formula  symmetry  system  functional  remark  result
ordered InP0.2As0.8  I4/mmm, no. 139  (1 0 0) facet, 7.9-Å-thick slab  DFT-LDA  doubtful  density of states within about 0.2 eV of the Fermi energy 0.515 states/eV per atom
Zr2PdCu3In2  P-4m2, no. 115  silver dopant on an indium site (AgIn), 1 in every 8 substituted  HSEsol  -  density of states within about 0.4 eV of the Fermi energy 0.247 states/eV per atom
SrPdF6  R-3, no. 148  neutral palladium vacancy defect (VPd), supercell of 32 atoms  hybrid DFT (HSE06)  doubtful  calculated largest gap near E_F 3.294 eV
ordered CoGe0.2Si0.8  P4/m, no. 83  -  PET-OMat-S (machine-learned potential)  -  heat of formation -0.3 eV per atom